Calculated properties

* ordered W$_{0.5}$Mo$_{0.5}$SSe (space group P$\bar{6}$m2): r2SCAN+D3(BJ)-ATM (remark: doubtful) ⟨ε$_{∞}$⟩ 11.71, directionally averaged long-wavelength refractive index 3.423
* RbYS$_{2}$ (space group R$\bar{3}$m), (11$\bar{2}$0) in-plane biaxial strain of +2%, no out-of-plane cell relaxation: DFT-PBEsol (remark: without LO-TO splitting) maximum zone-center phonon frequency (no LO-TO splitting) 261 1/cm
* ordered W$_{0.75}$Mo$_{0.25}$Ge$_{0.25}$Si$_{1.75}$ (space group Amm2), +3% equibiaxial strain in (010): DFT (r2SCAN) volume 14.2 A^3/atom
* ordered In$_{0.5}$Ga$_{0.5}$N (space group P3m1), uniaxial strain ∥ [1$\bar{1}$00]: +1.5%: PET-MAD-S 1.6 (machine-learned potential) lowest zone-centre optic mode frequency (negative when imaginary) 111.4 1/cm